DFT results

formula; space group; system; theory; calculated band gap Eg [eV]; experiment
cubic BaTiO3; -; -; GW (G0W0@PBE); 3.05; band gap = 3.41 eV (thermal gap from high-temperature equilibrium conductivity (above 600 C), conductivity minimum vs PO2)
Na6BiP; P-6m2; m/n superlattice, m = 1, n = 1; revPBE+D3; 0.00; -